Calculated properties

4H-SiC, O_C–Ti_Si center, 4H polytype, charge +1, spin 1/2, on the hexagonal site of C and the quasi-cubic site of Si, about Cs symmetry, nucleus: Si with 4 C at 1.83 to 1.91 Å, 3.11 Å from the atom with the most spin, mean of 2 alike by r2SCAN on HSE06 geometries => Voronoi spin population of the atom 0.008 electrons
ferroelectric orthorhombic HfO2, Ti_Hf–Zr_Hf center, charge -2, spin 1, about C1 symmetry, nucleus: Zr with 7 O at 2.03 to 2.35 Å, part of the defect, 3.67 Å from the atom with the most spin by PBEsol on HSE06 geometries (remark: the electron may be partly the host's own) => Voronoi spin population of the atom 0.032 electrons
alpha-quartz SiO2, Mg_Si–Li_i center, charge +1, spin 1, about C2 symmetry, nucleus: Si with 4 O at 1.60 to 1.64 Å, 3.3 Å from the atom with the most spin, mean of 2 alike by HSE06 hybrid DFT (remark: the ground state is unsure) => Voronoi spin population of the atom 0.000 electrons
Si, Sn_Si–Cu_i center, charge 0, spin 1/2, about C2v symmetry, nucleus: Sn with 4 Si at 2.53 to 2.59 Å and 1 Cu at 2.77 Å, part of the defect, 2.77 Å from the atom with the most spin by DD-PBE0 on HSE06 geometries (remark: probably depends on the cell's size) => Voronoi spin population of the atom 0.008 electrons